Simulation summary

At the r²SCAN on r²SCAN+rVV10 geometries level, an N atom (bonded to 2 C and Zr; one of 3 alike) of intact adsorbed Zr(NMe2)4 on Si₃N₄ (amorphous, 4.3 NH₂ + 4.3 NH per nm²) (coverage 0.86 per nm²) (remark: one small patch, and a learned potential made the glass; the surface is metastable, as it has a lower form; partly dissociated, with a bond stretched by over 18%; a bond of the surface opens) shows a ground-state QTAIM charge of N of -1.28 e, a Bader charge on core-ionised N, counting the hole's positive charge of -1.21 e, a screening electrons gained by the adsorbate with the core hole (Bader count, which overstates charge transfer) of 0.14 and a range (max − min) of N 1s shifts over like atoms in the initial-state approximation of 0.26 eV.